| compound | case | theory | remark | log10 of the uptake rate on Ru(0001) over that on hydroxylated Si3N4 (150 °C) |
|---|---|---|---|---|
| Ru(0001) (bare) vs. β-Si3N4(0001) (OH: 6.0 nm⁻², NH: 6.0 nm⁻²) | initial uptake of tricarbonyl(trimethylenemethane)ruthenium after the inhibitor bis(dimethylamino)dimethylsilane (100 Pa; a layer with a one-molecule gap in each cell wherever it stays), precursor pressure of 10 Pa | transition-state theory on rev-vdW-DF2//r²SCAN+rVV10 (no better than guessing on published processes) | this method missed its lab check on sticking probabilities; first steps on ideal surfaces, not a film's selectivity; the slab has a lower form; this approach missed its lab check on selectivity; uptake on Ru(0001) may be too high | 15.1 |